Calculated properties

We ran transition-state theory on rev-vdW-DF2//r2SCAN+rVV10 (no better than guessing on published processes) on the initial uptake of MoCl5 after the inhibitor (dimethylamino)trimethylsilane (100 Pa; a layer with a one-molecule gap in each cell wherever it stays) on clean molybdenum (110) versus OH-terminated amorphous TiO<sub>2</sub> (4.1 OH/nm²) (10 Pa precursor partial pressure) (remark: this method missed its lab check on sticking probabilities; first steps on ideal surfaces, not a film's selectivity; one patch of a glass that a learned potential made; this approach missed its lab check on selectivity; uptake on Mo(110) may be too high; uptake on TiO2 is rough) and found that its log10 uptake rate on Mo(110) minus log10 uptake rate on TiO<sub>2</sub> at 250 °C is 1.5, its log10 uptake rate on Mo(110) minus log10 uptake rate on TiO<sub>2</sub> at 400 °C is 2.4 and its log10 uptake rate on Mo(110) minus log10 uptake rate on TiO<sub>2</sub> at 550 °C is 2.9.